Simulation summary

| Crystal | Case | Theory | Remark | Et − Ev (+4/+3), a-In2O3 [eV] |
|---|---|---|---|---|
| O vacancy with added S near the amorphous HfO2/amorphous In2O3 interface | at a depth of 2.0 Å in amorphous HfO2 from interface 1 | r2SCAN | one site in one model; one charge is only metastable; the same calculation in HSE06 missed its lab check | 1.97 |